Computed values

Formula & Space group & System & Method & Remark & Result \\
\hline
ZrNi6Ge6 & P-31m & Al substituting for Ge (site 2 of 3), 1 in 18 & r2SCAN & - & density of states within about 0.4 eV of the Fermi level 0.610 states/eV per atom \\
Na$_{2}$AgP & Cmcm & Ca$_{Na}$, 1 in 16 & LDA & doubtful: it includes the strain energy of another functional's geometry & substitution energy -0.7 eV \\
CaPtGa2 & - & (010) film, about 10 Å thick, with Eu for the outermost Ca & HSE06 & - & density of states within about 0.2 eV of the Fermi level 0.400 states/eV per atom; spin polarisation near the Fermi level -3.97 %; largest spin moment on one atom 6.980 μB \\
Pb$_{3}$Sn$_{3}$Se$_{2}$Te$_{4}$ & C2/m & - & PET-OMAD-S (machine-learned potential) & - & shear modulus (Hill average) 22.31 GPa; Young's modulus (Hill average) 56.90 GPa; Poisson's ratio (Hill average) 0.275 \\
austenite (elemental iron) & - & Cd$_{Fe}$, 1 in 27 & PBEsol & doubtful & density of states within about 0.4 eV of the Fermi level 1.360 states/eV per atom; spin polarisation near the Fermi level 2.40 %; net spin moment of the cell 8.005 μB; largest spin moment on one atom 1.340 μB \\
Al$_{3}$B$_{3}$P$_{4}$As$_{2}$ & Cm & In$_{Al}$ (site 1 of 3), 1 in 6 & r2SCAN & - & substitution energy 1.4 eV \\
Eu2PI & R-3m & (11-20) surface, 8.5 Å film & PBEsol & - & net moment 3.5 μB/atom \\
niobium oxydibromide & C2 & nanosheet, 2 layers & r2SCAN+D3(BJ) & - & cleavage energy 0.3 J/m2 \\